formula, space group, method, remark, result, expt.
GeIBr, P3m1, r2SCAN+rVV10, -, calculated minimum direct band gap 2.39 eV; calculated E_gap with SO coupling 2.22 eV, -
InNaCs2H6, Fm-3m, DFT-HSE06, -, calculated minimum direct band gap 2.63 eV; calculated E_gap with SO coupling 2.21 eV, -
NbInCa2O6, P21/c, GW (G₀W₀@r2SCAN), -, calculated minimum direct band gap 5.71 eV; spectral weight of the quasiparticle peak at the VBM 0.76; quasiparticle renormalization factor Z at the CBM 0.80; calculated E_gap with SO coupling 5.53 eV; calculated E_g^dir (with SOC) 5.71 eV, -
AuNd4LiO8, Cmmm, DFT-HSE06, 4f levels left out, calculated minimum direct band gap 3.46 eV; calculated E_gap with SO coupling 3.46 eV; calculated E_g^dir (with SOC) 3.46 eV, -
SrPbCl4, I41/amd, r2SCAN+rVV10, -, calculated minimum direct band gap 4.73 eV; calculated E_gap with SO coupling 3.67 eV, -
Ag2O, Ibam, DFT-HSE06, -, calculated minimum direct band gap 1.23 eV; calculated E_gap with SO coupling 0.91 eV, "Ag2O (Pn-3m): band gap 1.2 eV, band gap 1.4 eV"
Np3NiTl2O12, C2/m, DFT-HSE06, -, calculated minimum direct band gap 2.59 eV, -
CrAlF6, Fm-3m, DFT-HSE06, -, calculated minimum direct band gap 5.43 eV, -